At the rev-vdW-DF2 level, the bismuth indium selenide BiInSe$_{3}$ (Ama2, #40) shows a mean atomic volume of 31.1 Å^3/atom.